Simulation summary

the reaction MoO2Cl2* → MoO2Cl* + Cl* on Mo(110) precovered with 7.1 NH per nm², 1.12 nm² cell by harmonic transition-state theory on r2SCAN+rVV10//rev-vdW-DF2 (remark: the same calculation in rev-vdW-DF2 missed its lab check on clean surfaces' barriers; the layer rearranges into a higher form than its reference, and a lower one may exist; an adsorbed state may be short-lived; it may split as it lands; the layer has a lower arrangement that the search missed; the search may have missed a lower arrangement of the layer; may be too fast, as any rise to the separated fragments isn't counted) → log₁₀ of the forward rate constant k_f (s⁻¹) at 200 °C 10.1, log₁₀ of the forward rate constant k_f (s⁻¹) at 300 °C 10.6, log₁₀ of the forward rate constant k_f (s⁻¹) at 400 °C 11.0
CH₃C(C)C(C)CH* + O* → CH₂C(C)C(C)CH* + OH* step on the (101̄1) surface of Ru by harmonic transition-state theory on rev-vdW-DF2 (remark: this method missed its lab check on barriers; the barrier may be too low, as DFT didn't follow the whole path) → log10 k_fwd (s⁻¹ per site, unit coverages) at 200 °C 0.4, log10 k_fwd (s⁻¹ per site, unit coverages) at 300 °C 2.5, log10 k_fwd (s⁻¹ per site, unit coverages) at 400 °C 4.0, log10 of the backward rate constant in site⁻¹ s⁻¹ at 300 °C and unit coverages 5.6
loss of one H atom from adsorbed HCOOH to the Rh(211) surface, leaving COOH* and H* by harmonic transition-state theory on rev-vdW-DF2 (remark: this method missed its lab check on barriers) → log₁₀ of the forward rate constant k_f (s⁻¹) at 200 °C 11.5, log₁₀ of the forward rate constant k_f (s⁻¹) at 300 °C 11.7, log₁₀ of the forward rate constant k_f (s⁻¹) at 400 °C 11.8, log10 of the backward rate constant in site⁻¹ s⁻¹ at 300 °C and unit coverages 6.4, reactive sticking coefficient at 300 °C (log10) 0.0
the reaction Me-amd* + NH3* → HMe-amd* + NH2* on Ir(111), HMe-amd: N,N'-dimethylacetamidine, Me-amd: N,N'-dimethylacetamidinate by harmonic transition-state theory on optB88-vdW//rev-vdW-DF2 (remark: the same calculation in rev-vdW-DF2 missed its lab check on barriers) → log10 k_fwd (s⁻¹ per site, unit coverages) at 200 °C 2.2, log10 k_fwd (s⁻¹ per site, unit coverages) at 300 °C 3.6, log10 k_fwd (s⁻¹ per site, unit coverages) at 400 °C 4.6, log10 of the backward rate constant in site⁻¹ s⁻¹ at 300 °C and unit coverages 10.9
reaction SiH2SiH2* → 2 SiH2* on Si-terminated MnP-type RhSi(011) (axes b < a < c) by harmonic transition-state theory on rev-vdW-DF2 (remark: this method missed its lab check on barriers) → log₁₀ of the forward rate constant k_f (s⁻¹) at 200 °C 6.8, log₁₀ of the forward rate constant k_f (s⁻¹) at 300 °C 7.9, log₁₀ of the forward rate constant k_f (s⁻¹) at 400 °C 8.8, log10 of the backward rate constant in site⁻¹ s⁻¹ at 300 °C and unit coverages 5.0